orthorhombic SnGeSi2O8 [Cmm2] (under biaxial strain of +0.8% in the (100) plane) was studied in DFT-PBEsol, where its largest Sn–ligand distance in the first coordination shell equals 2.042 Å and its perpendicular strain ε⊥ along the (100) normal equals -0.316 %.

Within DFT-r2SCAN, Ag3Cu3Sn2 [Pm] (-1% uniaxial strain along [001]) is found to have a largest Sn–ligand distance in the first coordination shell of 3.060 Å and a mean lateral strain ε_lat of 0.400 %.

monoclinic VSnS3Se [P21/m] (uniaxially strained by +1.5% along [001]) was studied in PBE+D3(BJ), where its largest Sn–ligand distance in the first coordination shell equals 2.715 Å and its mean lateral strain ε_lat equals -0.241 %.

monoclinic chromium tin oxide Cr3SnO8 [C2/m] (under 3 GPa pressure) was studied in DFT-PBEsol, where its largest Sn–ligand distance in the first coordination shell equals 2.050 Å and its volumetric strain equals -1.272 %.

Within DFT-PBEsol, MnSnTa2O8 [C2/m] (+1.6% biaxial strain in the (100) plane) is found to have a largest Sn–ligand distance in the first coordination shell of 2.086 Å and a perpendicular strain ε⊥ along the (100) normal of -1.478 %.

Within DFT-PBE, monoclinic hafnium zirconium tin sulfide HfZr2SnS8 [C2/m] (under biaxial strain of +3% in the (001) plane) is found to have a largest Sn–ligand distance in the first coordination shell of 2.612 Å and a perpendicular strain ε⊥ along the (001) normal of -1.371 %.

SnMoO4 [Cmmm] (+1.5% biaxial strain in the (001) plane) was studied in DFT-PBE, where its largest Sn–ligand distance in the first coordination shell equals 2.144 Å and its perpendicular strain ε⊥ along the (001) normal equals -0.988 %.

monoclinic Sn3GeSi2N8 [Pm] (under biaxial strain of +1.2% in the (001) plane) was studied in DFT-PBEsol, where its largest Sn–ligand distance in the first coordination shell equals 2.111 Å and its perpendicular strain ε⊥ along the (001) normal equals -0.901 %.

monoclinic ordered Sn0.2Si0.8 [Cm] (under biaxial strain of +0.5% in the (010) plane) was studied in DFT-PBE, where its largest Sn–ligand distance in the first coordination shell equals 2.628 Å and its perpendicular strain ε⊥ along the (010) normal equals -0.237 %.

Within rev-vdW-DF2, orthorhombic tin iron niobium oxide Sn2FeNbO6 [Pmm2] is found to have a largest Sn–ligand distance in the first coordination shell of 2.666 Å.

orthorhombic SnGe2O6 [C222] was studied in DFT-PBE, where its largest Sn–ligand distance in the first coordination shell equals 1.949 Å.

SnPbGe2 [Pmm2] (+1.6% uniaxial strain along [001]) was studied in DFT-PBE, where its largest Sn–ligand distance in the first coordination shell equals 2.930 Å and its mean lateral strain ε_lat equals -0.531 %.

orthorhombic SnPb2SiGe4 [Amm2] (under biaxial strain of -1.5% in the (010) plane) was studied in DFT-r2SCAN, where its largest Sn–ligand distance in the first coordination shell equals 2.657 Å and its perpendicular strain ε⊥ along the (010) normal equals 0.935 %.

Within DFT-PBE, monoclinic Zn-Pb-Sn compound Zn2PbSn [Pm] (under biaxial strain of -1% in the (001) plane) is found to have a largest Sn–ligand distance in the first coordination shell of 3.143 Å and a perpendicular strain ε⊥ along the (001) normal of 0.895 %.

orthorhombic ordered SnS0.5Se0.5 [Amm2] was studied in rev-vdW-DF2, where its largest Sn–ligand distance in the first coordination shell equals 2.976 Å.

orthorhombic Pt-Pd-Sn compound PtPdSn8 [C222] (uniaxially strained by -1% along [100]) was studied in DFT-PBEsol, where its largest Sn–ligand distance in the first coordination shell equals 2.790 Å and its mean lateral strain ε_lat equals 0.298 %.

Pb2ZrSnO6 [Amm2] was studied in DFT-PBEsol, where its largest Sn–ligand distance in the first coordination shell equals 2.119 Å.

monoclinic Mg2SnGeN4 [Pc] (under biaxial strain of +0.75% in the (100) plane) was studied in DFT-PBE, where its largest Sn–ligand distance in the first coordination shell equals 2.102 Å and its perpendicular strain ε⊥ along the (100) normal equals -0.489 %.

Within DFT-PBE, Ba3Ti2SnO9 [Pmm2] (+1.6% uniaxial strain along [100]) is found to have a largest Sn–ligand distance in the first coordination shell of 2.114 Å and a mean lateral strain ε_lat of -0.475 %.

La2PtAlSn2 [Imm2] (+0.8% biaxial strain in the (001) plane) was studied in DFT-PBE, where its largest Sn–ligand distance in the first coordination shell equals 2.660 Å and its perpendicular strain ε⊥ along the (001) normal equals -0.598 %.

Within DFT-r2SCAN, monoclinic ordered Sn0.5Ge2.5N4 [Pm] (under biaxial strain of -2.4% in the (001) plane) is found to have a largest Sn–ligand distance in the first coordination shell of 2.024 Å and a perpendicular strain ε⊥ along the (001) normal of 1.730 %.

orthorhombic Sn2GeSiO8 [Cmmm] (under biaxial strain of +4.5% in the (001) plane) was studied in DFT-PBE, where its largest Sn–ligand distance in the first coordination shell equals 2.234 Å and its perpendicular strain ε⊥ along the (001) normal equals -2.505 %.

Within DFT-PBEsol, monoclinic ordered Sn0.3125Ge0.3125Si0.375 [Cm] (under biaxial strain of +1.5% in the (001) plane) is found to have a largest Sn–ligand distance in the first coordination shell of 2.771 Å and a perpendicular strain ε⊥ along the (001) normal of -1.129 %.

monoclinic CdSnSi2O7 [C2] (under biaxial strain of +1.5% in the (001) plane) was studied in DFT-PBE, where its largest Sn–ligand distance in the first coordination shell equals 2.124 Å and its perpendicular strain ε⊥ along the (001) normal equals -1.565 %.

Within DFT-PBE, monoclinic magnesium tin oxide MgSn5O6 [Cm] (uniaxially strained by +2.4% along [010]) is found to have a largest Sn–ligand distance in the first coordination shell of 2.298 Å and a mean lateral strain ε_lat of -0.295 %.

Within DFT-PBE, monoclinic SnGe2N4 [Pm] (uniaxially strained by -0.75% along [100]) is found to have a largest Sn–ligand distance in the first coordination shell of 2.055 Å and a mean lateral strain ε_lat of 0.195 %.

monoclinic tin silicide SnSi11 [Cm] (under biaxial strain of -1.5% in the (001) plane) was studied in DFT-PBEsol, where its largest Sn–ligand distance in the first coordination shell equals 2.529 Å and its perpendicular strain ε⊥ along the (001) normal equals 1.149 %.

monoclinic In-Sn compound In6Sn [C2/m] (under biaxial strain of -1.5% in the (001) plane) was studied in DFT-PBEsol, where its largest Sn–ligand distance in the first coordination shell equals 3.420 Å and its perpendicular strain ε⊥ along the (001) normal equals 1.048 %.

monoclinic ordered Sn0.125Si0.875C [Pm] (under biaxial strain of +1.5% in the (001) plane) was studied in DFT-PBE, where its largest Sn–ligand distance in the first coordination shell equals 2.145 Å and its perpendicular strain ε⊥ along the (001) normal equals -0.329 %.

Within DFT-PBE, orthorhombic ordered Si0.5Sn0.5 [Pmma] (under biaxial strain of +0.75% in the (001) plane) is found to have a largest Sn–ligand distance in the first coordination shell of 2.801 Å and a perpendicular strain ε⊥ along the (001) normal of -0.630 %.

Within DFT-PBE, Cu5NiSn2 [Pmm2] (-1.6% uniaxial strain along [010]) is found to have a largest Sn–ligand distance in the first coordination shell of 2.817 Å and a mean lateral strain ε_lat of 0.518 %.

SnHfSiO6 [P2] (at 1.5 GPa) was studied in DFT-PBEsol, where its largest Sn–ligand distance in the first coordination shell equals 1.923 Å and its volumetric strain equals -2.031 %.